Simulation summary

PET-MAD, by classical dynamics run on beta-strontium dibromide (space group Fm-3m, #225), element: Br, temperature: 600, vacancies: 2 (remark: from a line fitted to a curved Arrhenius plot) finished: activation energy of Br's diffusion with 2% of its sites empty, in dynamics under a universal potential = 0.47 eV